Calculated properties

| Compound | Functional | Remark | E_mig [eV] |
|---|---|---|---|
| diffusion of the interstitial Al in bulk WC-type TaN | RPBE | not checked against measurements | 2.27 |